Calculated properties

A nitrogen vacancy defect complexed with carbon at the boron position (Vac_N–C_B) in cubic BN (charge +1, spin 1/2, about C3v symmetry, nucleus: B with 3 N at 1.52 to 1.54 Å, 2.75 Å from the atom with the most spin, mean of 3 alike) was studied in DD-PBE0 on HSE06 geometries, where its isotropic ¹¹B hyperfine coupling constant equals 31.8 MHz, its b(¹¹B) (A∥ = a + 2b) equals 5.04 MHz, its C_Q(¹¹B) equals 1.83 MHz and its local spin population from Voronoi analysis equals 0.072 electrons.